With SCAN, we obtain for intermetallic TiAgCuAl (F-43m) a heat of formation of -0.24 eV atom⁻¹.